Task: estimate the r²SCAN on HSE06 geometries result for the point defect H_{i} in h-BN (at the measured lattice, charge 0, spin 1/2, about C3v symmetry, nucleus: B with 1 H at 1.37 Å and 3 N at 1.48 Å, 1.37 Å from the atom with the most spin) (remark: this charge is never the stable one).
Answer: e²qQ/h for ¹¹B 1.90 MHz and spin density integrated over the atom's Voronoi cell 0.016 electrons